Computed values

transition-state theory on HSE06-D3(BJ)//r2SCAN+rVV10 predicts that the reaction O-H* + MoCl5 → O-MoCl4* + HCl at a full inhibitor layer of 1,3-dimethylimidazol-2-ylidene (bound by IMe + H* → C5H9N2*; 0.7 per nm²) on a-SiO2 with a surface OH coverage of 4.1 per nm² (1.45 nm² surface unit cell, gas-phase pressure of 10 Pa) (remark: not checked against measurements; one patch of a glass that a learned potential made; the slab has a lower form; with estimated vibrations) has an Arrhenius activation energy referenced to the adsorbed state at 400 °C of 2.02 eV, a log10 k_fwd (k_fwd in s⁻¹, adsorbed reactant) at 400 °C of -1.9, a lg(k_rev/s⁻¹), T = 400 °C of 9.5 and a log10 of the reactive uptake coefficient at 400 °C of -2.6.